a-InGaZnO4 (low density, 5.53 g/cc), O atom (bonded to 1 Ga and 2 Zn; to 1 Ga and 3 Zn without the defect; 3.40 Å from the defect) at interstitial H (charge +1; as a hydroxyl; nearest metals Zn at 2.4 Å, Zn at 2.4 Å, Zn at 2.4 Å, Ga at 2.4 Å and In at 2.7 Å) | HSE06 on r2SCAN geometries (remark: such values missed their lab check; a learned potential made the glass) | nuclear quadrupole coupling constant C_Q of ¹⁷O: 3.97 MHz
MnP-type nickel monosilicide, chromium-vacancy pair (Cr(Ni)–V(Ni)), in the lowest form on its migration path | RPBE (remark: not checked against measurements) | solute local moment: 1.0 μ_B | change in total magnetic moment due to the defect: 1.1 μ_B
hexagonal Co (cobalt) (space group P6_3/mmc, No. 194), zinc on the cobalt site at the prism-plane a-type edge dislocation, Burgers vector 1/3⟨11-20⟩, line along [0001], glide plane (1-100), one defect per 8.2 Å of line | RPBE | nearest-neighbor distance of Zn in the bulk: 2.54 angstrom | net charge on the zinc atom from Löwdin population analysis, in the bulk: 0.90 e | local magnetic moment of Zn in the bulk host (Hirshfeld partitioning): 0.08 μ_B
one yttrium atom on an unsupported 1H-MoS2 monolayer with two neighbouring sulfur vacancies on the upper side, at the transition state for passing through | r2SCAN+rVV10 (remark: the top is a crossing of two electronic states) | distortion energy of the sheet: 6.57 eV
La-doped monoclinic ZrO2 (P21/c) with La on 6.25% of cation sites and charge-compensating vacancies on 1.56% of O sites, clamped to the polar phase's (001) plane at -3% biaxial strain, in its own lowest orientation, one quasi-random Zr30La2O63 cell | r2SCAN+rVV10 | mass density ρ: 6.128 g/cc | effective IR-active phonon frequency: 356 1/cm
bare Mo(110), N atom (bonded to 2 N, and to Mo of the surface) of intact adsorbed benzotriazole, coverage 0.89 per nm² | r2SCAN on r2SCAN+rVV10 geometries | ground-state partial charge on N from Bader analysis: -0.36 e | QTAIM charge of N in the presence of the core hole, including the hole's charge: -0.50 e | number of electrons gained by the adsorbate on core-hole formation from Bader analysis, which overestimates the charge transfer: 0.83
orthorhombic MoN (molybdenum mononitride) (space group Pnma, No. 62), bound H–vacancy pair, with the vacancy on the Mo site,, H next to 1 N | PBEsol on rescaled r2SCAN geometries (remark: not checked against measurements) | binding energy of interstitial hydrogen to the vacancy excluding ZPE (positive for attraction): 1.50 eV | energy released when the vacancy captures an interstitial H atom (positive if exothermic, with r²SCAN zero-point correction): 1.45 eV
reaction Mo(OH)* + H* → Mo* + H2O* on Mo/N-terminated β-Mo2N(001) | r2SCAN+rVV10//rev-vdW-DF2 (remark: the same calculation in rev-vdW-DF2 missed its lab check; the saddle is only one stage's, and another may be higher; a much lower path may exist; DFT didn't follow the whole path) | transition-state energy relative to the separately adsorbed reactants: 2.03 eV
AlN (aluminum nitride) (space group P6_3mc, No. 186), ordered Ga-for-Al substitution (1 per 2 Al sites), wurtzite structure, neutral AlGaN2 cell of symmetry P3m1, Ga fills whole (0001) planes, in tension along [0001], other stresses relaxed | r2SCAN meta-GGA (remark: not checked against measurements; earlier instabilities weren't tested) | ideal tensile strength (ITS, first local maximum in true stress): 38.0 GPa | engineering tensile strain at peak stress: 15 % | relative change in theoretical tensile strength σ_th vs. the pure host: -11.0 %
reaction Ir(cod)(Cp)* → Ir(cyclo[CCHCHCHCH])(cod)* + H* on Ir(211), cod: 1,5-cyclooctadiene | harmonic transition-state theory on rev-vdW-DF2 (remark: this method missed its lab check on barriers) | log₁₀ of the forward rate constant k_f (s⁻¹) at 200 °C: 7.1 | log₁₀ of the forward rate constant k_f (s⁻¹) at 300 °C: 8.2 | log₁₀ of the forward rate constant k_f (s⁻¹) at 400 °C: 9.0 | log10 of the reverse rate coefficient in s⁻¹ per surface site at 300 °C, for unit coverages of the reacting species: -21.5 | log10 of the reaction probability per gas-surface collision at 300 °C: 0.0
amorphous InGaZnO_x (In/Ga/Zn molar ratio 2/1/3), O atom (bonded to 2 Ga and 2 Zn; 3.50 Å from the defect) at an O vacancy (charge +2; the missing O was bonded to 1 In, 1 Ga and 2 Zn; nearest metals Zn at 1.8 Å, In at 2.1 Å, Zn at 2.5 Å, Ga at 2.7 Å and Zn at 3.1 Å) | r2SCAN meta-GGA (remark: not checked against measurements; a learned potential made the glass; includes a lasting rearrangement of the glass; without the cell's charged background, about 0.2 eV higher per unit of positive charge; with the core hole its sign may differ) | O 1s XPS binding energy shift (initial-state approximation) referenced to the mean of all O sites in the defect-free film: 0.72 eV | initial-state oxygen 1s core-electron binding energy minus that of the same atom without the defect: 0.29 eV
gallium zinc oxide (amorphous, 5 Ga per 1 Zn), O atom (of a hydroxyl; neighbours Ga at 2.08 Å (which has 5 O), Ga at 2.10 Å (5 O), Ga at 2.14 Å (5 O); H at 0.970 Å; 0.97 Å from the defect) at interstitial H (charge +1; as a hydroxyl; nearest metals Ga at 2.5 Å, Ga at 2.5 Å, Zn at 2.5 Å, Zn at 2.5 Å and Ga at 2.6 Å) | r2SCAN ΔSCF (remark: a learned potential made the glass; includes a lasting rearrangement of the glass; without the cell's charged background, about 0.2 eV higher per unit of positive charge) | oxygen 1s core-level binding energy minus its mean value in the film without defects: 1.57 eV
amorphous InGaZnO_x (In/Ga/Zn molar ratio 1/4/1), Ga atom (bonded to 4 O at 1.83 to 1.92 Å), defect-free, quenched sample 2 | HSE06 on r2SCAN geometries (remark: such values missed their lab check; a learned potential made the glass; the sign means little, as η is near 1) | NQCC C_Q for Ga-71: -21.4 MHz
a-Si3N4 with 4.3 NH2/nm² and 4.3 NH/nm², reaction N-H* + RuCpEt(CO)2 → N-RuEt(CO)2* + CpH (RuCpEt(CO)2 = dicarbonyl(cyclopentadienyl)(ethyl)ruthenium), 1.16 nm² cell | rev-vdW-DF2//r2SCAN+rVV10 (remark: r2SCAN+rVV10 missed its lab check on barriers; a higher saddle may lie on the way; its edge-sharing tetrahedra may be unusually reactive; one patch of a glass that a learned potential made; the slab has a lower form) | activation barrier from the adsorbed state: 1.59 eV | TS energy relative to separated reactants: 0.88 eV
hydroxylated β-Ga2O3(010) with a terminal-OH coverage of 5.8 per nm² and a bridging-OH coverage of 5.8 per nm², reaction O-H* + SnCl4 → O-SnCl3* + HCl (first ligand exchange), 1.37 nm² cell | r2SCAN+rVV10 | Sn-O bond length of the newly formed bond in the product: 1.98 angstrom
amorphous SiO2 surface with an OH density of 4.1 nm⁻², reaction O-SiH2I* + H2O → O-SiH2(OH)* + HI (co-reactant's ligand exchange; following O-H* + SiH2I2 → O-SiH2I* + HI; the grafted Si is bonded to one O of the surface), 1.45 nm² cell | r2SCAN+rVV10 (remark: one patch of a glass that a learned potential made) | lower bound on the magnitude of the imaginary frequency at the transition state: 126 1/cm
the gas-phase dissociation TiCp2Me2 → TiCp2Me + CH3 | r2SCAN-D4//ωB97X-D3(BJ) (remark: not checked against measurements) | BDE(0 K): 1.68 eV
indium zinc oxide (amorphous, 1 In per 2 Zn), Zn atom (bonded to 4 O at 1.94 to 2.11 Å), defect-free, quenched sample 2 | HSE06 on r2SCAN geometries (remark: such values missed their lab check; a learned potential made the glass) | ⁶⁷Zn C_Q: 33.8 MHz
gas-phase electron-impact dissociative ionization e + PHF2 → PF2⁺ + H + 2e | B2GP-PLYP-D3(BJ)//ωB97X-D3(BJ) (remark: not checked against measurements) | thermochemical threshold at 0 K: 11.93 eV
indium gallium oxide (amorphous, 1 In per 5 Ga), O atom (neighbours Ga at 1.87 Å (which has 4 O), Ga at 1.89 Å (4 O), In at 2.11 Å (5 O); 2.23 Å from the defect) at an O vacancy (charge 0; the missing O was bonded to 3 Ga; nearest metals Ga at 1.5 Å, Ga at 1.6 Å, Ga at 2.3 Å, In at 3.1 Å and Ga at 3.4 Å) | LAK ΔSCF on r2SCAN geometries (remark: not checked against measurements; a learned potential made the glass) | oxygen 1s core-level binding energy minus its mean value in the film without defects: 0.48 eV
gas-phase reaction TeBr2 + H2O → TeBr(OH) + HBr | PBE0-D3(BJ) (remark: not checked against measurements; the saddle lies below the separated products; the barrier from the reactants' complex may be much higher) | apparent enthalpy barrier of the single step at 298 K, relative to infinitely separated reactants: 63.8 kJ/mol | entropic term ΔS‡ of the one-step barrier at 298 K and 1 bar, measured from separated reactants: -146 J/(mol K)
gas-phase reaction SbBr3 + NH3 → SbBr2(NH2) + HBr | transition-state theory on PBE0-D3(BJ)//ωB97M-V (remark: not checked against measurements; the saddle lies below the separated products; the barrier from the reactants' complex may be much higher) | log10(k_obs/s⁻¹) under pseudo-first-order conditions, 100 Pa co-reactant, 200 °C: -2.6 | log10(k_obs/s⁻¹) under pseudo-first-order conditions, 100 Pa co-reactant, 300 °C: -1.6 | log10(k_obs/s⁻¹) under pseudo-first-order conditions, 100 Pa co-reactant, 400 °C: -0.9
SiHCl2 + F channel of gas-phase SiHFCl2 dissociation | CCSD(T)//ωB97X-D3(BJ) (remark: not checked against measurements) | BDE(0 K): 6.70 eV
MgO (space group Fm-3m), Ge on Mg's site, neutral, 1e20 defects/cm³ | PBEsol (partly with r2SCAN force constants) + T-matrix and Boltzmann transport (remark: the same calculation in r2SCAN missed its lab check) | mean inverse phonon lifetime at 2 THz from defect-induced force-constant changes alone: 0.14 ns⁻¹ | mean inverse phonon lifetime at 3 THz from defect-induced force-constant changes alone: 0.75 ns⁻¹ | mean inverse phonon lifetime at 4 THz from defect-induced force-constant changes alone: 2.7 ns⁻¹ | mean inverse phonon lifetime at 6 THz from defect-induced force-constant changes alone: 30 ns⁻¹ | mean inverse phonon lifetime at 8 THz from defect-induced force-constant changes alone: 100 ns⁻¹ | mean inverse phonon lifetime at 12 THz from defect-induced force-constant changes alone: 120 ns⁻¹